First-principles data

When a two-dimensional structure of ordered MoS1.5Te0.5 is calculated with LDA, the mean electron effective mass is 0.49 electron masses.
When Pb substituting for Na in NaLiTa2O6 (R3) (1 in 4) is calculated with PBE, the lattice constant a is 5.477 Å, the lattice constant c is 13.89 Å, the mean distance from the doped site to its 6 nearest neighbours is 2.601 Å and the change in volume per atom is 2.982 %.
When triclinic Al2 As5 Ga4 P1 (P1, No. 1) is calculated with MACE-MPA-0 (machine-learned potential), the shear modulus (Hill average) is 35.17 GPa, the Young's modulus (Hill average) is 91.33 GPa, the highest zone-centre vibration of the computed cell is 373.6 cm⁻¹, the energy of mixing from Ga2AlP3 and Ga2AlAs3 in the Cc structure is 0.179 meV/atom, the Poisson's ratio (Hill average) is 0.299 and the Vickers hardness (empirical estimate) is 5.310 GPa.
When AuCuAl2 (P21/m) is calculated with PBEsol, the shortest distance between two atoms is 2.439 Å.
When the (100) surface of FeB-type TiSi (Pnma) (9.8 Å film) is calculated with PBEsol, the work function is 3.03 eV.
We ran PBE+D4 on a neutral Br vacancy in a sheet of Ca2CuO2Br2 (28-atom cell, from the pure elements) (remark: doubtful: it includes the strain energy of another functional's geometry) and found that its formation energy is 2.83 eV.
We ran PBE on the (0 0 1) surface plane of fcc Cu (3.6 Å film) and found that its density of states within about 0.2 eV of the Fermi level is 0.343 states/eV per atom.
When the (010) surface of Sn2CdSeTe2 (P21/m) (6.6 Å film) is calculated with PBE, the surface energy is 0.28 J/m².